Crystal  System  Theory  Mean anion displacement between the two polarization states, relative to the cations [Å]  Effective charge of an anion over its travel [e]
polar o-HfO$_2$ with 6.25% of the cations replaced by Si  (001) film at -2% biaxial strain, one quasi-random Hf30Si2O64 cell, uniform polarization reversal with oxygen crossing the cation planes, through Pbcm  r2SCAN+rVV10  0.763  -2.01